With revPBE+D3, we obtain for a neutral P-on-As antisite (PAs) in trigonal In₃P₂As (space group P3m1) (24-site supercell, all Δμ = 0 relative to the elemental phases) (remark: doubtful: it includes the strain energy of another functional's geometry) a formation energy E_f of -0.1 eV.

Calculations on cubic Y₄Pt₄SnGe₃ (yttrium platinum tin germanide) (space group P4̄3m) with r2SCAN yield a ΔHf of -1.0 eV atom⁻¹.

Calculations on In-site Cd (CdIn) (site 2 of 2) in rhombohedral ordered In₀.₅Ga₀.₅P (space group R3m) (-1% (0001) biaxial strain ({111} of the parent cubic lattice), 1 out of 8 replaced) with LDA yield a calculated widest band gap in the vicinity of the Fermi level of 0.257 eV and a calculated energy of the lowest unoccupied state relative to the highest occupied state of 0.000 eV. In the lab, undoped In0.5Ga0.5P (alloy, F-43m) shows a band gap of 1.85 eV (direct).

With r2SCAN, we obtain for the (001) surface of HfTiO4 (space group C2/m) (6.5 Å film) an avg. NN distance rNN of 1.893 angstrom, a film thickness measured between the outermost atomic centers of 4.777 angstrom and a closest atom–atom distance of 1.791 angstrom.

Calculations on the beta-PbF₂ (111) surface (6.9 Å thick layer) with HSE06@PBE yield an ionization energy of 7.8 eV.

Calculations on Ag-site Pd (PdAg) in L12-ordered AgAu₃ (1 out of 8) with PW91 yield a DOS within ~0.4 eV of EF of 0.284 states/eV per atom.

With LDA, we obtain for CoPtPd4Ni2 (space group R3m) (remark: doubtful: it includes the strain energy of another functional's geometry) a mixing energy relative to CoPd₂Ni and PtPd₂Ni in the R3m structure of 2.214 meV per atom.

With PET-MAD-S 1.6 (machine-learned potential), we obtain for orthorhombic TiMo₃N₂ (titanium molybdenum nitride) (space group Imm2) a VRH shear modulus G of 109.7 GPa and a modulus of elasticity (Hill average) of 287.6 GPa.

With PBEsol, we obtain for the (112̄0) surface of rhombohedral Li₂TaNbO₆ (lithium tantalum niobium oxide) (space group R3̄) (10.4 Å thick layer) (remark: doubtful: the cells may differ in a second way, such as a distortion that only some of them made, so their differences needn't come from the stated change) a CBM depth below vacuum of 3.7 eV.

With LDA, we obtain for a neutral Cu vacancy defect (VCu) (next to 2 Cu and 6 Ru) in rhombohedral Ru₃Cu₃Al₂ intermetallic (space group R3̄m) (32-site supercell, all Δμ = 0 relative to the elemental phases) a formation energy E_f of 1.3 eV.

Calculations on the C49 HfGe₂ (001) surface (5.6 Å thick layer) with PBE yield a calculated energy gap of 0.0 eV. Experiment gives bulk HfGe2 (Cmcm) a band gap of 0 eV (a metal, no gap).

With PET-OMat-S (machine-learned potential), we obtain for the L10 NiFe (110) surface (space group P4/mmm) (10.5 Å thick layer) a surface energy of 2.5 J/m^2.